Simulation summary

HSE06-D3(BJ)//r²SCAN+rVV10 run on a-HfO2 (6.7 OH/nm²), reaction [C6H6N]* + Hf(NO3)4 → NO3* + [C6H6N]Hf(NO3)3 at a full inhibitor layer of aniline (bound by aniline + OH* → C6H6N* + H2O; 4.2 per nm²), less one molecule per cell,, A = 1.19 nm² per cell (remark: not checked against measurements; one patch of a glass that a learned potential made) finished: overall energy change of reaction from isolated reactants to isolated products = 0.32 eV
r²SCAN+rVV10 run on methylated amorphous SiO2 (a model of SiOCH), with 2.8 Si-CH3 and 1.4 OH per nm², carrying the product of O-H* + Ru(dmpd)2 → O-Ru(dmpd)* + Hdmpd, reaction Ru(dmpd)* + H2 → RuH(dmpd)* + H* (with that H on an atom that held the fragment), A = 1.45 nm² per cell (remark: one patch of a glass that a learned potential made; the precursor's own reaction is doubtful; the slab may have a lower form) finished: newly formed H-O bond length in the product = 0.97 angstrom, newly formed Ru-H bond length in the product = 1.67 angstrom
transition-state theory on r²SCAN+rVV10 run on bare W(110), tetrakis(dimethylamido)hafnium adsorbed on a full inhibitor layer of dichlorodimethylsilane (bound by SiMe2Cl2 → SiC2H6* + 2 Cl*; 2.0 per nm²), 1.48 nm² cell, gas at 10 Pa (remark: not checked against measurements; the inhibitors move aside, over an unknown barrier; with estimated vibrations) finished: log10(θ) at adsorption-desorption equilibrium for the intact molecule, 250 °C, reactions ignored = -7.8
transition-state theory on optB88-vdW//r²SCAN+rVV10 run on bare TiN(100), reaction [C5H7O2]* + Mo(CO)6 → [C5H7O2]Mo(CO)5* + CO at a full inhibitor layer of acetylacetone (enol) (bound by Hacac → C5H7O2* + ½ H2; 3.4 per nm²), less one molecule per cell,, 1.78 nm² cell, gas at 10 Pa (remark: not checked against measurements; from a constrained structure, not a true saddle; the final products' energy is unknown; with estimated vibrations) finished: log10 of the site-normalized net reaction rate in s⁻¹ at 150 °C, with competing channels neglected = -23.8, log10 of the site-normalized net reaction rate in s⁻¹ at 250 °C, with competing channels neglected = -19.6, log10 of the site-normalized net reaction rate in s⁻¹ at 350 °C, with competing channels neglected = -16.8
transition-state theory on optB88-vdW//r²SCAN+rVV10 run on bare Ru(0001), bis(cyclopentadienyl)cobalt adsorbed on a full inhibitor layer of acetylacetone (enol) (bound by Hacac → C5H7O2* + ½ H2; 2.5 per nm²), less one molecule per cell,, 1.57 nm² cell, gas at 10 Pa (remark: not checked against measurements; with estimated vibrations) finished: log10(θ) at adsorption-desorption equilibrium for the intact molecule, 250 °C, reactions ignored = -1.2